| Formula | Space group | Case | Method | Isotropic average of the lattice thermal conductivity κl at 300 K from MLP-based BTE calculations [W/mK] | Maximum directional lattice thermal conductivity κ_lat at T = 300 K (BTE with MLIP force constants) [W/mK] | Lowest directional lattice thermal conductivity at 300 K from the Boltzmann transport equation with a machine-learning interatomic potential [W/mK] | Highest-to-lowest directional ratio of lattice thermal conductivity κl at 300 K obtained by solving the BTE with a machine learning potential (MLP) | MLIP-BTE average κ_lat at 300 K with no isotope scattering [W/mK] | Mode-averaged relative phonon linewidth ⟨Γ/ω⟩ (MLFF + BTE, 300 K) [%] |
|---|---|---|---|---|---|---|---|---|---|
| Cd2Ge2As3P | C2 | temperature: 300 | Boltzmann equation in PET-MAD, on a structure that the potential relaxed and DFT didn't | 7.67 | 8.03 | 7.13 | 1.13 | 7.79 | 1.20 |